formula, symmetry, system, theory, remark, result, lab value
wurtzite beryllia, "P6₃mc, #186", strained +1.8% in shear between [11-20] and [0001], DFT (PBEsol), -, frequency of the lowest Γ-point optical mode (negative values denote imaginary frequencies) 323.4 cm^-1; mean κ_lat (T = 300 K) 359.7 W m⁻¹ K⁻¹; κ_lat ⊥ c at 300 K 359.2 W m⁻¹ K⁻¹; lattice thermal conductivity parallel to c (300 K) 360.6 W m⁻¹ K⁻¹; isotropic average of the lattice thermal conductivity tensor at 300 K in the absence of isotopic disorder 367.3 W m⁻¹ K⁻¹, "unstrained BeO (P63mc): thermal conductivity = 240 W/(m K) (99.5% pure ceramic), thermal conductivity = 220 W/(m K); unstrained BeO (bromellite, P63mc): thermal conductivity = 370 W/(m K) (in the basal plane)"
Cd₂SrO₃, "P-3m1, #164", -, DFT (PBEsol), without LO-TO splitting, highest optical phonon frequency at Γ 446 cm^-1, -
Cd₃Hg₂S₃Se₂, "R3m, #160", -, HLE17, -, hole eff. mass (directional harmonic avg.) 0.281 m0, -
Zr₄InSiC₂, "P-6m2, #187", -, SCAN+rVV10, -, electronic DOS in a window of about ±0.2 eV centered on the Fermi energy 0.338 states/eV per atom, -
In₃GaSe₃S, "Cm, #8", pressurized to 4 GPa, rVV10, -, V/N 25.8 Å³/atom, -
LaAuO2, R-3m, -, BLYP, -, frequency of the lowest Γ-point optical mode (negative values denote imaginary frequencies) 77.87 cm^-1, -
CdSn₂As₂, "R-3m, #166", -, SevenNet-0 (machine-learned potential), -, frequency of the lowest Γ-point optical mode (negative values denote imaginary frequencies) 38.65 cm^-1, -
Fr₂K₂OBrCl, "I4mm, #107", -, rSCAN, -, formation enthalpy -1.68 eV per atom, -
Y₂ZrP₃, "I4/mmm, #139", -, MACE-MPA-0 (machine-learned potential), -, V/N 21.2 Å³/atom, -
Rb₂Pt, "Fm-3m, #225", -, LAK, doubtful, hole eff. mass (directional harmonic avg.) 7.448 m0, -
TiTa₂CN₂, "P3m1, #156", constrained to the TiW₂CN₂ lattice, mBEEF, -, net spin moment 0.11 Bohr magnetons per atom, -
Mg2Sc2Pt3, R-3m, -, DFT (PBEsol), -, elastic modulus C33 154.8 GPa; elastic modulus C44 40.54 GPa; Poisson's ratio ν_H in the Hill approximation 0.328; aggregate compressional wave velocity V_P 4.189 km s⁻¹; shear sound speed (polycrystalline) 2.119 km s⁻¹; Θ_D (elastic) 268.7 K, -
Ca₂TiO₄, "I4/mmm, #139", -, DFT (PBEsol), -, bulk modulus B 152 GPa, -
LiLuOS, "P4/nmm, #129", -, DFT (PBEsol), -, elastic modulus C33 121.2 GPa; elastic modulus C44 17.42 GPa; Poisson's ratio ν_H in the Hill approximation 0.300; aggregate compressional wave velocity V_P 4.421 km s⁻¹; shear sound speed (polycrystalline) 2.362 km s⁻¹; Θ_D (elastic) 320.9 K, -
HgBe2S2Te, P3m1, -, r2SCAN meta-GGA, -, ρ 5.522 g/cm3; average nearest-neighbor distance ⟨d_NN⟩ 2.268 Å; length of lattice vector a 3.576 Å; lattice constant c 22.29 Å; average nearest-neighbor distance at the 4-coordinate Be site 2.208 Å, -
Ag₃AlIn₂Te₆, "C2, #5", -, SevenNet-0 (machine-learned potential), -, V/N 34.0 Å³/atom, -
Li₂NaInCl₆, "R3, #146", -, GW (G₀W₀@HSE06), -, theoretical electronic band gap 6.83 eV, -
RbCa₂TaO₅, "Immm, #71", -, MACE-MPA-0 (machine-learned potential), -, formation enthalpy -2.93 eV per atom, -
In₆GaAs₃Sb₄, "Cm, #8", pressurized to 1 GPa, DFT (PBEsol), -, V/N 30.2 Å³/atom, -
BaSr₂MgSi₂O₈, "P-3m1, #164", -, vdW-DF3-opt2, -, V/N 13.2 Å³/atom, -
LaAuZnAl₂, "I-4m2, #119", -, PET-MAD-S 1.6 (machine-learned potential), -, elastic modulus C44 45.04 GPa; Poisson's ratio ν_H in the Hill approximation 0.309; aggregate compressional wave velocity V_P 4.293 km s⁻¹; shear sound speed (polycrystalline) 2.256 km s⁻¹; Θ_D (elastic) 275.5 K, -
chalcopyrite beryllium silicon nitride, -, -, r2SCANh, -, theoretical direct band gap 4.931 eV, -
FeGaGe, "F-43m, #216", -, HSE06 hybrid DFT, "doubtful: a missing or small moment may come from starting with too little spin, or none; without LO-TO splitting", highest optical phonon frequency at Γ 224 cm^-1, -
LiCaCoH₆, "F-43m, #216", -, DFT (PBEsol), -, formation enthalpy -0.50 eV per atom, -